Simulation summary

Sr$_{2}$ZnGa$_{2}$ (space group C2/m) was studied in DFT-r2SCAN, where its unscreened Drude plasma frequency ħω_p equals 2.82 eV, its minimum Drude plasma frequency over polarization directions equals 2.32 eV, its lowest plasmon energy equals 11.54 eV, its Q$_{LSP}$ (−ε′/ε″) at 633 nm equals 0.07, its solar energy absorption of an opaque layer equals 45 % and its visible light transmittance of a 10 nm film equals 30 %.

Within DFT-r2SCAN, ErCoGa (space group Pnma) is found to have an unscreened Drude plasma frequency ħω_p of 2.46 eV, a minimum Drude plasma frequency over polarization directions of 1.90 eV, a lowest plasmon energy of 14.46 eV, a solar energy absorption of an opaque layer of 45 %, a visible light transmittance of a 10 nm film of 26 % and an energy width ΔE of the hyperbolic window of 0.00 eV.

Within DFT-r2SCAN, Nb$_{3}$Fe (space group Pm$\bar{3}$n) is found to have an unscreened Drude plasma frequency ħω_p of 2.29 eV, a lowest plasmon energy of 10.16 eV, a Q$_{LSP}$ (−ε′/ε″) at 633 nm of 0.46, a solar energy absorption of an opaque layer of 30 %, a visible light transmittance of a 10 nm film of 15 % and a mean imaginary dielectric constant ε₂ due to interband transitions at wavelengths of 800 to 2500 nm of 85.

Within DFT-r2SCAN, ScIr$_{5}$Al$_{4}$ (space group P4/mmm) is found to have an unscreened Drude plasma frequency ħω_p of 5.09 eV, a minimum Drude plasma frequency over polarization directions of 4.48 eV, a solar energy absorption of an opaque layer of 45 %, a visible light transmittance of a 10 nm film of 35 % and a mean imaginary dielectric constant ε₂ due to interband transitions at wavelengths of 800 to 2500 nm of 27.

Within DFT-r2SCAN, Y$_{3}$Ni$_{4}$Ge$_{4}$ (space group Immm) is found to have an unscreened Drude plasma frequency ħω_p of 3.79 eV, a minimum Drude plasma frequency over polarization directions of 3.12 eV, a lowest plasmon energy of 15.87 eV, a Q$_{LSP}$ (−ε′/ε″) at 633 nm of 0.21, a solar energy absorption of an opaque layer of 45 % and a visible light transmittance of a 10 nm film of 41 %.

Within DFT-r2SCAN, VNi15Si4 (space group P4/mmm) is found to have an unscreened Drude plasma frequency ħω_p of 1.87 eV, a minimum Drude plasma frequency over polarization directions of 1.31 eV, a lowest plasmon energy of 19.52 eV, a Q$_{LSP}$ (−ε′/ε″) at 633 nm of 0.37, a solar energy absorption of an opaque layer of 34 % and a visible light transmittance of a 10 nm film of 15 %.

LaPtAl (space group Pnma) was studied in DFT-r2SCAN, where its unscreened Drude plasma frequency ħω_p equals 2.62 eV, its minimum Drude plasma frequency over polarization directions equals 2.10 eV, its lowest plasmon energy equals 13.43 eV, its Q$_{LSP}$ (−ε′/ε″) at 633 nm equals 0.05, its solar energy absorption of an opaque layer equals 42 % and its visible light transmittance of a 10 nm film equals 28 %.

CaIr$_{2}$Al$_{2}$ (space group P4/mbm) was studied in DFT-r2SCAN, where its unscreened Drude plasma frequency ħω_p equals 4.81 eV, its minimum Drude plasma frequency over polarization directions equals 4.06 eV, its lowest plasmon energy equals 17.41 eV, its Q$_{LSP}$ (−ε′/ε″) at 633 nm equals 0.07, its solar energy absorption of an opaque layer equals 43 % and its visible light transmittance of a 10 nm film equals 28 %.